{"formula": "Sn3Co2Fe", "sg": "Pmma", "xc": "DFT-r2SCAN", "percent change of axes for 1 percent of volume (a)": 0.32, "percent change of axes for 1 percent of volume (b)": 0.39, "percent change of axes for 1 percent of volume (c)": 0.29}
{"formula": "AlScSr2O5", "sg": "Ima2", "xc": "DFT-r2SCAN", "remark": "signs depend on the cell's orientation", "second-harmonic coefficient (d33) [pm/V]": 0.60, "second-harmonic coefficient (d32) [pm/V]": -0.40, "second-harmonic coefficient (d31) [pm/V]": -0.37}
{"formula": "tetragonal TlInTe2", "sg": "I4/mcm", "xc": "r2SCAN+rVV10", "energy above hull [meV/atom]": 0.0, "cohesive energy [eV/atom]": 2.98, "density [g/cm³]": 7.27, "formation energy with spin-orbit coupling [eV/atom]": -0.437}
{"formula": "MoTeS", "sg": "R3m", "xc": "r2SCAN+rVV10", "remark": "without LO-TO splitting", "highest zone-center phonon frequency [cm⁻¹]": 417}
{"formula": "Ca4SrP8", "sg": "C2/m", "xc": "DFT-r2SCAN", "mean phonon frequency (Sr) [cm-1]": 120, "mean phonon frequency (Ca) [cm-1]": 172, "mean phonon frequency (P) [cm-1]": 272}
{"formula": "zinc metagermanate (ZnGeO3)", "sg": "Amm2", "xc": "DFT-r2SCAN", "highest polar longitudinal frequency [cm-1]": 892}
{"formula": "ZnK4P2", "sg": "R-3m", "xc": "r2SCAN + SOC", "remark": "The undoped crystal's own electrons and holes change the coefficient by 10 μV/K or more up to 10¹⁸ per cm³ at 900 K, and the second set's often at heavier doping and lower temperature too. Those values hang on the gap, and on giving electrons and holes the same relaxation time. r2SCAN usually makes a gap too narrow. HSE06 gives these bands a gap of 1.69 eV", "undoped Seebeck coefficient (a, 900 K) [μV/K]": -652, "undoped Seebeck coefficient (c, 900 K) [μV/K]": -758}
{"formula": "Sr2AuAs", "sg": "Fm-3m", "case": "at 300 K", "xc": "r2SCAN+rVV10", "median free path (heat carriers) [nm]": 4.1, "median speed (heat carriers) [km/s]": 1.8, "median lifetime (heat carriers) [ps]": 2.4}
{"formula": "LiBaGe2", "sg": "Pnma", "case": "electrons", "xc": "r2SCAN + SOC", "remark": "The undoped crystal's own electrons and holes change the coefficient by 10 μV/K or more up to 10²¹ per cm³ at 300 K, up to 10²¹ at 600 K and up to 10²¹ at 900 K, and the second set's often at heavier doping and lower temperature too. Those values, of which some even have their sign reversed, hang on the overlap, and on giving electrons and holes the same relaxation time. r2SCAN can close a real gap. HSE06 gives these bands no gap", "Seebeck coefficient at 900 K (doping 1e+18 per cm³) [μV/K]": 4, "Seebeck coefficient at 900 K (doping 1e+19 per cm³) [μV/K]": 5, "Seebeck coefficient at 900 K (doping 1e+20 per cm³) [μV/K]": 5, "Seebeck coefficient at 900 K (doping 1e+21 per cm³) [μV/K]": 9}
{"formula": "Ta2PdS6", "sg": "C2/m", "case": "electrons", "xc": "HSE06 + SOC", "Seebeck coefficient at 600 K (doping 1e+18 per cm³) [μV/K]": 17, "Seebeck coefficient at 600 K (doping 1e+19 per cm³) [μV/K]": -225, "Seebeck coefficient at 600 K (doping 1e+20 per cm³) [μV/K]": -261, "Seebeck coefficient at 600 K (doping 1e+21 per cm³) [μV/K]": -73}
{"formula": "LaCoC2", "sg": "Cc", "xc": "r2SCAN + SOC", "remark": "The undoped crystal's own electrons and holes change the coefficient by 10 μV/K or more up to 10²⁰ per cm³ at 300 K, up to 10²¹ at 600 K and up to 10²¹ at 900 K, and the second set's often at heavier doping and lower temperature too. Those values, of which some even have their sign reversed, hang on the gap, and on giving electrons and holes the same relaxation time. r2SCAN usually makes a gap too narrow. HSE06 gives these bands a gap of 0.31 eV", "undoped Seebeck coefficient with scattering by density of states (300 K) [μV/K]": -36, "undoped Seebeck coefficient with scattering by density of states (600 K) [μV/K]": -5, "undoped Seebeck coefficient with scattering by density of states (900 K) [μV/K]": -5}
{"formula": "anti-K2NiF4-type Bi2Ca4O", "case": "holes", "xc": "r2SCAN + SOC", "remark": "The undoped crystal's own electrons and holes change the coefficient by 10 μV/K or more up to 10¹⁸ per cm³ at 900 K, and the second set's often at heavier doping and lower temperature too. Those values hang on the gap, and on giving electrons and holes the same relaxation time. r2SCAN usually makes a gap too narrow. HSE06 gives these bands a gap of 0.87 eV", "Seebeck coefficient at 900 K (doping 1e+18 per cm³) [μV/K]": 345, "Seebeck coefficient at 900 K (doping 1e+19 per cm³) [μV/K]": 339, "Seebeck coefficient at 900 K (doping 1e+20 per cm³) [μV/K]": 163}
{"formula": "In4CdAs4S", "sg": "R3m", "case": "at 600 K", "xc": "r2SCAN+rVV10", "cubic forces at classical thermal displacements percent of harmonic": 28, "four phonon percent of heat carrying phonons scattering": 41, "tunnelling percent of conductivity": 3}
{"formula": "Au2B2SeS3", "sg": "C2", "xc": "r2SCAN + SOC", "undoped Seebeck coefficient (900 K) [μV/K]": -430}
{"formula": "In4P6N12S", "sg": "Cm", "xc": "HSE06 + SOC", "undoped Seebeck coefficient with scattering by density of states (900 K) [μV/K]": -250}
{"formula": "RhScTe", "sg": "F-43m", "xc": "DFT-r2SCAN", "remark": "signs depend on the cell's orientation", "piezoelectric strain coefficient (d14) [pC/N]": -4.6}